| formula | symmetry | case | theory | remark | surface energy [J/m2] |
|---|---|---|---|---|---|
| indium gallium zinc oxide(11-20) | R3m, #160 | 6.6 Å thin film | vdW-DF2 | doubtful: it includes the strain energy of another functional's geometry | 1.1 |